Calculated properties

- bixbyite indium oxide (space group Ia-3), Na on the In site (Na_In), 1 × 10²⁰ cm⁻³ neutral defects on C2 indium sites: r2SCAN + T-matrix and Boltzmann transport (remark: this method missed its lab check) average phonon-defect scattering rate at 0.5 THz due to the mass difference only 0.0098 ns⁻¹, average phonon-defect scattering rate at 1 THz due to the mass difference only 0.15 ns⁻¹, average phonon-defect scattering rate at 1.5 THz due to the mass difference only 0.69 ns⁻¹, average phonon-defect scattering rate at 2 THz due to the mass difference only 2.0 ns⁻¹, average phonon-defect scattering rate at 3 THz due to the mass difference only 9.5 ns⁻¹, average phonon-defect scattering rate at 4 THz due to the mass difference only 33 ns⁻¹
- reaction Rh(hfac)(CO)2* → Rh(CF3C(O)CC(CF3)O)(CO)2* + H* on Rh(111), hfac: hexafluoroacetylacetonate: rev-vdW-DF2 (remark: this method puts whole depositions too far uphill) reaction energy for separately adsorbed reactants and products 0.29 eV
- Mo2N (space group I41/amd), Al migration by the interstitial mechanism: RPBE on r2SCAN geometries (remark: not checked against measurements; the host's order may not be its lowest; the perfect host can distort, which makes this less sure; the ideal crystal is unstable in this method; a lower, rearranged form of the interstitial may be missing; a lower, disordered structure isn't counted) E_m (3D) 0.64 eV, solution energy at the highest saddle point, relative to bulk Al 5.29 eV, energy cost of the true interstitial over the most stable form, where it replaces a host atom on its site 0.00 eV, interstitial migration energy E_m along a path that never takes a substitutional site 0.64 eV
- zinc blende GeSi (space group F-43m), Zn interstitial defect (Zn_i), ordered cell, neutral defect: HSE (remark: from a small supercell, whose images affect the defect strongly) on-site IFC of Zn (isotropic) 6.0 eV/Å²